Simulation summary

r2SCAN+rVV10 gives niobium (110) surface, bare before adsorption, with 26.1 × 10¹⁴ H atoms/cm² adsorbed (0.92 nm² cell) (remark: from a provisional projection) a back-bond strength as mean ICOHP before modification, Nb–Nb bonds that stay intact at surface Nb bonding to 1 added H of -1.87 eV and a mean ICOHP of remaining niobium–niobium back bonds after the modification at surface Nb attached to 1 added H of -1.75 eV.